crystal & space group & system & method & remark & formation energy [eV] \\
\hline
Fr2CuF6 & Fm-3m & neutral interstitial O atom (O_i), 36-atom cell, μi = μi(pure element) & MS0 & doubtful: it includes the strain energy of another functional's geometry & 2.09 \\
MgYAu4Al2 & R-3m & neutral vacant Al site (Va_Al), 32-atom cell, μi = μi(pure element) & AM05 & doubtful: it includes the strain energy of another functional's geometry & 1.78 \\
Cs2IrOCl5 & Cmcm & neutral vacant Ir site (Va_Ir), 36-atom cell, μi = μi(pure element) & hybrid DFT (HSE06) & doubtful: it includes the strain energy of another functional's geometry & 6.54 \\
Au4Hf2ZrSn4 & I-42m & neutral Zr-on-Sn antisite (site 1 of 2), 33-atom cell, from the pure elements & DFT-PBEsol & - & 2.28 \\
HgZnS2 & Pm & neutral S interstitial (S_i), 24-atom cell, μi = μi(pure element) & SevenNet-0 (machine-learned potential) & - & 1.64 \\
ScGaAl4N6 & P3m1 & neutral vacant Al site (Va_Al) (site 3 of 4), 36-atom cell, μi = μi(pure element) & PET-OMat-S (machine-learned potential) & - & 8.86 \\
MnBr2 & P63mc & neutral vacant Br site (Va_Br) (site 2 of 2), 24-atom supercell, Br-rich conditions & DFT (LDA) & doubtful: it includes the strain energy of another functional's geometry & 3.48 \\
K2Sc2As2O & I4/mmm & neutral As vacancy, 35-atom cell, from the pure elements & r2SCAN+rVV10 & - & 3.24 \\
In3Al5P6Sb2 & Cm & neutral vacant Sb site (Va_Sb) (next to 4 Al), 48-atom cell, μi = μi(pure element) & PET-MAD-S 1.6 (machine-learned potential) & - & 2.44 \\
Ni4GeSi & P4mm & neutral Si vacancy, 24-atom cell, from the pure elements & optB88-vdW & doubtful: it includes the strain energy of another functional's geometry & 2.70 \\
ScNbRuRh & F-43m & neutral Sc antisite on the Ru site (Sc_Ru), 32-atom cell, μi = μi(pure element) & DFT-PBEsol & - & 1.58 \\
Pt5SnP & P4/mmm & neutral vacant Pt site (Va_Pt) (12-fold site), 28-atom cell, μi = μi(pure element) & DFT-PBEsol & - & 0.22 \\
Cs2BiCl5 & I4mm & neutral vacant Bi site (Va_Bi), 32-atom cell, μi = μi(pure element) & SevenNet-0 (machine-learned potential) & doubtful & 4.59 \\
Nb4Mn5Al & P4/mmm & neutral vacant Mn site (Va_Mn) (next to 6 Mn and 8 Nb), 40-atom cell, μi = μi(pure element) & MACE-MPA-0 (machine-learned potential) & - & 1.90 \\
TaNb3Mo4 & Pmmm & neutral Nb vacancy (site 1 of 2), 32-atom cell, from the pure elements & DFT-PBEsol & - & 4.75 \\
ZrSn3S7Se & P1 & neutral Se interstitial (Se_i), 24-atom cell, μi = μi(pure element) & SCAN+rVV10 & doubtful: it includes the strain energy of another functional's geometry & 1.04 \\
HfTa2Nb2C5 & C2/m & neutral C vacancy (next to 1 Hf, 3 Nb and 2 Ta), 30-atom cell, from the pure elements & hybrid DFT (HSE06) & doubtful: it includes the strain energy of another functional's geometry & 0.47 \\
CaCu4In & F-43m & neutral interstitial N atom (N_i), 24-atom cell, μi = μi(pure element) & PET-MAD-S 1.6 (machine-learned potential) & - & 0.82 \\
Cu2ZnGaTe4 & I-42m & neutral Cu antisite on the Zn site (Cu_Zn), 32-atom cell, μi = μi(pure element) & r2SCAN+SOC & doubtful: it includes the strain energy of another functional's geometry & 0.91 \\
SrAuP & Pmmm & neutral P vacancy, 24-atom cell, from the pure elements & DFT-PBEsol & - & 1.68 \\
BaCu & R-3m & neutral Cu vacancy, 28-atom cell, Ba-rich & hybrid DFT (HSE06) & doubtful: it includes the strain energy of another functional's geometry & 0.38 \\
YAuSi & P63mc & neutral Y vacancy, 24-atom cell, from the pure elements & DFT (r2SCAN) & - & 4.25 \\
Ca3MgO4 & Pmmm & neutral vacant O site (Va_O) (site 3 of 3), 32-atom cell, μi = μi(pure element) & SevenNet-0 (machine-learned potential) & - & 7.63 \\
TaSn4Se10 & P-3m1 & neutral Sn vacancy (site 2 of 2), 45-atom cell, from the pure elements & rev-vdW-DF2 & doubtful: it includes the strain energy of another functional's geometry & 2.50 \\
In2STe2 & Fdd2 & neutral S interstitial, 30-atom cell, from the pure elements & hybrid DFT (HSE06) & doubtful: it includes the strain energy of another functional's geometry & 0.26 \\
CaB12Sn & Fm-3m & neutral vacant Ca site (Va_Ca), 56-atom cell, μi = μi(pure element) & hybrid DFT (HSE06) & doubtful: it includes the strain energy of another functional's geometry & 5.76 \\
MgRh3Zn2O8 & R-3m & neutral vacant O site (Va_O) (next to 1 Mg, 2 Rh and 1 Zn), 28-atom cell, μi = μi(pure element) & hybrid DFT (HSE06) & doubtful: it includes the strain energy of another functional's geometry & 3.36 \\
GeSiCSn & Pm & neutral vacant Sn site (Va_Sn) (site 2 of 2), 32-atom cell, μi = μi(pure element) & DFT-PBEsol & - & 0.46 \\
Zn7Se6Te & Imm2 & neutral vacant Se site (Va_Se) (site 3 of 3), 28-atom cell, μi = μi(pure element) & MACE-MPA-0 (machine-learned potential) & - & 3.52 \\
CsTe2O6 & Fd-3m & neutral interstitial H atom (H_i), 36-atom cell, μi = μi(pure element) & PET-OMAD-S (machine-learned potential) & - & -0.51 \\
Cd2SSe & R3m & neutral vacant Cd site (Va_Cd) (site 2 of 8), 48-atom cell, μi = μi(pure element) & r2SCAN+D3(BJ)-ATM & doubtful: it includes the strain energy of another functional's geometry & 4.37 \\
YNiAl4 & P21/m & neutral vacant Ni site (Va_Ni), 24-atom cell, μi = μi(pure element) & PET-OMat-S (machine-learned potential) & - & 2.06 \\